We ran LDA on In3GaTeSe3 (Pm) (remark: doubtful: it relaxed to a cell whose proportions differ from the given one's by over 8%) and found that its enthalpy of formation is -0.4 eV atom⁻¹.
When Ta4AlSi (tantalum aluminum silicide) (I422) is calculated with HSE, the enthalpy of formation is -0.5 eV atom⁻¹.
When the Y-Ru-Ni compound Y2Ru3Ni (R-3m) is calculated with LDA, the enthalpy of formation is -0.3 eV atom⁻¹.
When the Ti-Cu-Zn compound TiCuZn (P63/mmc) is calculated with MS2 (remark: doubtful: it includes the strain energy of another functional's geometry), the enthalpy of formation is -0.2 eV atom⁻¹.